Computed values

- low-density a-InGaZnO4 (ρ = 4.75 g/cm³), Zn atom (bonded to 4 O; 3.30 Å from the defect) at an O vacancy holding one H (charge -1; as H on metal; the missing O was bonded to 1 Ga and 3 Zn; nearest metals Ga at 1.7 Å, Zn at 1.8 Å, Zn at 2.1 Å, Ga at 3.7 Å and In at 3.7 Å): LAK on r2SCAN geometries (remark: such values missed their lab check; a learned potential made the glass; it may ionize in a larger cell; metals trap two of the electrons, and in HSE06 such forms are almost never as stable as charge +1) ⁶⁷Zn quadrupolar coupling constant C_Q 27.1 MHz